First-principles data

PET-OMat-S (machine-learned potential) gives Te substituting for Cu in infinite-layer SrCuO2 in P4/mmm (1 in 8) a ΔE_sub of 0.0 eV.
DFT-LDA predicts that Mg-site Ni (Ni_Mg) in Mg2GeO4 in I41/amd (1 in 8) (remark: doubtful: it includes the strain energy of another functional's geometry) has a ΔE_sub of 4.7 eV.
DFT (PBEsol) gives CuAg4 (001) in C2/c (9.2 Å film) a work function φ of 4.7 eV.
SOGGA gives SnLiRbF6 in P312 an average high-frequency dielectric constant of 1.956, a long-wavelength index of refraction (isotropic average) of 1.399 and a birefringence (n_e − n_o) of -0.015.
Experiment gives bulk NbS2 (2H, P63/mmc) a band gap of 0 eV (a metal, no gap). HISS predicts that a sheet of NbS2 in R3m (2 layers) has a calculated energy band gap of 0.0 eV.
HISS predicts that a neutral Fe vacancy (V_Fe) (next to 3 Fe and 7 Ga) in Ga7Fe5Sc in Cm (26-atom cell) has a near-Fermi-level density of states (DOS, window half-width ≈ 0.4 eV) of 0.247 states/eV per atom, a spin polarization near the Fermi level of -14.54 %, a net magnetic moment of the simulation cell (spin only) of 23.71 Bohr magnetons and a largest single-site spin moment (m_max) of 3.060 Bohr magnetons.
r2SCAN+SOC gives Sn-site In (In_Sn) (site 2 of 4) in SnGe2 in Pmm2 (1 in 8) a near-Fermi-level density of states (DOS, window half-width ≈ 0.4 eV) of 0.093 states/eV per atom.
DFT-LDA gives Ni35Nb in P-6m2 a near-Fermi-level density of states (DOS, window half-width ≈ 0.4 eV) of 1.661 states/eV per atom, a spin polarization near the Fermi level of -52.38 % and a largest single-site spin moment (m_max) of 0.625 Bohr magnetons.